{"compound": "SiH2Cl2* dissociation into SiHCl2* and H* on the Si-terminated (112) surface of tetragonal WSi2 with 6.4 preadsorbed Br atoms per nm²", "system": "1.24 nm² cell", "method": "harmonic transition-state theory on optB88-vdW//rev-vdW-DF2", "remark": "the same calculation in rev-vdW-DF2 missed its lab check on clean surfaces' barriers; the surface itself rearranges; an adsorbed state may be short-lived; the layer has a lower arrangement that the search missed; the barrier may be too high, as the path starts above the reactants' lowest state; the layer rearranges into a higher form than its reference, and a lower one may exist", "log10 of the rate constant of the forward reaction in s⁻¹ at 200 °C": -4.9, "log10 of the rate constant of the forward reaction in s⁻¹ at 300 °C": -2.0, "log10 of the rate constant of the forward reaction in s⁻¹ at 400 °C": 0.1}
{"compound": "SiBr2CH3* → CH3* + SiBr2* on the Si-terminated ZrSi2(021) surface (c < a < b)", "method": "harmonic transition-state theory on r²SCAN+rVV10//rev-vdW-DF2", "remark": "the same calculation in rev-vdW-DF2 missed its lab check on barriers", "log10 of the rate constant of the forward reaction in s⁻¹ at 200 °C": -4.4, "log10 of the rate constant of the forward reaction in s⁻¹ at 300 °C": -1.4, "log10 of the rate constant of the forward reaction in s⁻¹ at 400 °C": 0.6, "log10 k_b (s⁻¹ per site, unit coverages) at 300 °C": -4.7}
{"compound": "the reaction RuOF4* → RuF4* + O* on Ru(0001) precovered with 5.9 CH3 per nm²", "system": "1.02 nm² cell", "method": "harmonic transition-state theory on r²SCAN+rVV10//rev-vdW-DF2", "remark": "the same calculation in rev-vdW-DF2 missed its lab check on clean surfaces' barriers; may be too fast, as any rise to the separated fragments isn't counted", "log10 of the rate constant of the forward reaction in s⁻¹ at 200 °C": 11.8, "log10 of the rate constant of the forward reaction in s⁻¹ at 300 °C": 12.0, "log10 of the rate constant of the forward reaction in s⁻¹ at 400 °C": 12.1}
{"compound": "breakup of surface-bound Al(CH3)3 into adsorbed Al(CH3)2 and CH3 fragments on the (321) face of molybdenum already carrying 3.6 N(CH3)2 per square nanometer", "system": "1.11 nm² cell", "method": "harmonic transition-state theory on RPBE//rev-vdW-DF2", "remark": "the layer rearranges into a higher form than its reference, and a lower one may exist; an adsorbed state may be short-lived; it may split as it lands; may be too fast, as any rise to the separated fragments isn't counted; the reactant is unbound in this method, so this means little", "log10 of the rate constant of the forward reaction in s⁻¹ at 200 °C": 12.1, "log10 of the rate constant of the forward reaction in s⁻¹ at 300 °C": 12.2, "log10 of the rate constant of the forward reaction in s⁻¹ at 400 °C": 12.4}
{"compound": "Si2H6* → SiH3SiH2* + H* on Co/Si-terminated CoSi(100) with 3.2 Me-amd per nm²", "system": "1.56 nm² cell, Me-amd: N,N'-dimethylacetamidinate", "method": "harmonic transition-state theory on RPBE//rev-vdW-DF2", "remark": "it may split as it lands; the layer has a lower arrangement that the search missed; the reactant is unbound in this method, so this means little", "log10 of the rate constant of the forward reaction in s⁻¹ at 200 °C": 12.1, "log10 of the rate constant of the forward reaction in s⁻¹ at 300 °C": 12.4, "log10 of the rate constant of the forward reaction in s⁻¹ at 400 °C": 12.5}
{"compound": "bond-breaking step CH3CH2OH* → CH3CHOH* + H* on chlorine-precovered iridium (111), 7.8 Cl nm⁻²", "system": "1.03 nm² cell", "method": "harmonic transition-state theory on RPBE//rev-vdW-DF2", "remark": "the layer rearranges into a higher form than its reference, and a lower one may exist; the search may have missed a lower arrangement of the layer; the barrier may be too low, as DFT didn't follow the whole path; the reactant is unbound in this method, so this means little", "log10 of the rate constant of the forward reaction in s⁻¹ at 200 °C": -0.4, "log10 of the rate constant of the forward reaction in s⁻¹ at 300 °C": 1.7, "log10 of the rate constant of the forward reaction in s⁻¹ at 400 °C": 3.3}
{"compound": "the reaction acac* + HCOOH* → Hacac* + HCOO* on Pt(111)", "system": "Hacac: acetylacetone (enol), acac: acetylacetonate", "method": "harmonic transition-state theory on optB88-vdW//rev-vdW-DF2", "remark": "the same calculation in rev-vdW-DF2 missed its lab check on barriers", "log₁₀(k_1/s⁻¹), forward step, per site with θ = 1 for each adsorbed reactant, T = 200 °C": 12.8, "log₁₀(k_1/s⁻¹), forward step, per site with θ = 1 for each adsorbed reactant, T = 300 °C": 12.7, "log₁₀(k_1/s⁻¹), forward step, per site with θ = 1 for each adsorbed reactant, T = 400 °C": 12.6, "log10 k_b (s⁻¹ per site, unit coverages) at 300 °C": 10.7}
{"compound": "Mo((CH3)3CN)2* → Mo((CH3)3CN)* + (CH3)3CN* at the Si-terminated Mo5Si3 (110) surface", "method": "harmonic transition-state theory on optB88-vdW//rev-vdW-DF2", "remark": "the same calculation in rev-vdW-DF2 missed its lab check on barriers; no saddle, as the path falls straight to the products", "log10 of the rate constant of the forward reaction in s⁻¹ at 200 °C": 11.6, "log10 of the rate constant of the forward reaction in s⁻¹ at 300 °C": 11.7, "log10 of the rate constant of the forward reaction in s⁻¹ at 400 °C": 11.8, "log10 k_b (s⁻¹ per site, unit coverages) at 300 °C": 10.2}
{"compound": "the reaction Ti(CH3)2* + H* → Ti(CH3)* + CH4* on Si/Ti-terminated C54-TiSi2(131) (axes a < b < c)", "method": "harmonic transition-state theory on rev-vdW-DF2", "remark": "this method missed its lab check on barriers; the saddle is only one stage's, and another may be higher; DFT didn't follow the whole path", "log₁₀(k_1/s⁻¹), forward step, per site with θ = 1 for each adsorbed reactant, T = 200 °C": -1.0, "log₁₀(k_1/s⁻¹), forward step, per site with θ = 1 for each adsorbed reactant, T = 300 °C": 1.5, "log₁₀(k_1/s⁻¹), forward step, per site with θ = 1 for each adsorbed reactant, T = 400 °C": 3.3, "log10 k_b (s⁻¹ per site, unit coverages) at 300 °C": 6.6}
{"compound": "the reaction OH* → H* + O* on Al/Ru-terminated RuAl(110)", "method": "harmonic transition-state theory on rev-vdW-DF2", "remark": "this method missed its lab check on barriers", "log10 of the rate constant of the forward reaction in s⁻¹ at 200 °C": 5.6, "log10 of the rate constant of the forward reaction in s⁻¹ at 300 °C": 6.9, "log10 of the rate constant of the forward reaction in s⁻¹ at 400 °C": 7.7, "log10 k_b (s⁻¹ per site, unit coverages) at 300 °C": 1.2}
{"compound": "bond scission step CH3CN* → CH2CN* + H* on the Al/Co-terminated (110) facet of CoAl decorated with Al adatoms at 14.3 nm⁻²", "system": "0.91 nm² cell", "method": "harmonic transition-state theory on rev-vdW-DF2", "remark": "this method missed its lab check on clean surfaces' barriers", "log10 of the rate constant of the forward reaction in s⁻¹ at 200 °C": 4.0, "log10 of the rate constant of the forward reaction in s⁻¹ at 300 °C": 5.5, "log10 of the rate constant of the forward reaction in s⁻¹ at 400 °C": 6.6, "log10 k_b (s⁻¹ per site, unit coverages) at 300 °C": 1.2, "log10 of the reactive sticking coefficient at 300 °C": -0.2}
{"compound": "the reaction H2O* + O* → 2 OH* on Rh(100)", "method": "harmonic transition-state theory on r²SCAN+rVV10//rev-vdW-DF2", "remark": "the same calculation in rev-vdW-DF2 missed its lab check on barriers; the saddle is mainly another motion than the bond's breaking", "log₁₀(k_1/s⁻¹), forward step, per site with θ = 1 for each adsorbed reactant, T = 200 °C": 11.3, "log₁₀(k_1/s⁻¹), forward step, per site with θ = 1 for each adsorbed reactant, T = 300 °C": 11.2, "log₁₀(k_1/s⁻¹), forward step, per site with θ = 1 for each adsorbed reactant, T = 400 °C": 11.0}
{"compound": "reaction Si2H6* + F* → SiH3SiH2* + HF* on Si-terminated IrSi(011) (axes b < a < c) precovered with 5.1 F per nm²", "system": "1.57 nm² cell", "method": "harmonic transition-state theory on optB88-vdW//rev-vdW-DF2", "remark": "the same calculation in rev-vdW-DF2 missed its lab check on clean surfaces' barriers; an adsorbed state may be short-lived; it may split as it lands; the surface itself rearranges; the layer rearranges into a higher form than its reference, and a lower one may exist; the barrier may be too high, as the path starts above the reactants' lowest state; the saddle has no imaginary mode on a rigid slab; DFT didn't follow the whole path", "log₁₀(k_1/s⁻¹), forward step, per site with θ = 1 for each adsorbed reactant, T = 200 °C": 2.6, "log₁₀(k_1/s⁻¹), forward step, per site with θ = 1 for each adsorbed reactant, T = 300 °C": 4.4, "log₁₀(k_1/s⁻¹), forward step, per site with θ = 1 for each adsorbed reactant, T = 400 °C": 5.6}
{"compound": "reaction Ti(N(CH3)2)3(Cp)* → Ti(N(CH3)2)2(Cp)* + N(CH3)2* on Si-terminated TiSi(210) (axes b < c < a)", "method": "harmonic transition-state theory on rev-vdW-DF2", "remark": "this method missed its lab check on barriers", "log10 of the rate constant of the forward reaction in s⁻¹ at 200 °C": 4.9, "log10 of the rate constant of the forward reaction in s⁻¹ at 300 °C": 6.1, "log10 of the rate constant of the forward reaction in s⁻¹ at 400 °C": 7.0, "log10 k_b (s⁻¹ per site, unit coverages) at 300 °C": -3.9, "log10 of the reactive sticking coefficient at 300 °C": -3.3}
{"compound": "reaction HfCp(NH)Cl2* → HfCpNCl2* + H* on Hf/N-terminated HfN(100)", "method": "harmonic transition-state theory on rev-vdW-DF2", "remark": "this method missed its lab check on barriers; the barrier may be too low, as DFT didn't follow the whole path", "log10 of the rate constant of the forward reaction in s⁻¹ at 200 °C": -1.5, "log10 of the rate constant of the forward reaction in s⁻¹ at 300 °C": 1.1, "log10 of the rate constant of the forward reaction in s⁻¹ at 400 °C": 3.0, "log10 k_b (s⁻¹ per site, unit coverages) at 300 °C": 4.4}
{"compound": "reaction SiCH2CHCH2* → CH2CHCH2* + Si* on Ni/Si-terminated NiSi(010) (axes b < a < c)", "method": "harmonic transition-state theory on r²SCAN+rVV10//rev-vdW-DF2", "remark": "the same calculation in rev-vdW-DF2 missed its lab check on barriers; the barrier may be too low, as DFT didn't follow the whole path", "log10 of the rate constant of the forward reaction in s⁻¹ at 200 °C": 5.7, "log10 of the rate constant of the forward reaction in s⁻¹ at 300 °C": 7.2, "log10 of the rate constant of the forward reaction in s⁻¹ at 400 °C": 8.2, "log10 k_b (s⁻¹ per site, unit coverages) at 300 °C": 5.3}